When TaMoCo₆ (P6̄m2) (in the unit cell of TaMoRh₆) is calculated with DFT-PBEsol, the net magnetization is 0.35 μB per atom.